With DFT-HSE06, we obtain for TlInI₂ [#38] a computed energy band gap of 2.0 eV.
With DFT-r2SCAN, we obtain for Y₄Ag₂AuAl [#166] a ħω_p of 3.52 eV, a Fermi-surface rms average of v_F of 4.08 ×10⁵ m/s, a bulk resistivity × electron mean free path of 17.3 ×10⁻¹⁶ Ω m², a minimum unscreened plasma frequency of 3.40 eV, a maximum plasma frequency of 3.58 eV and an electrical resistivity times electron mean free path (ρ·λ) for transport along the best axis of 16.7 ×10⁻¹⁶ Ω m².